Calculated properties

When SnCuPd2 (Fm-3m) (at 4 GPa) is calculated with r²SCAN, the volume is 15.0 Å^3/atom.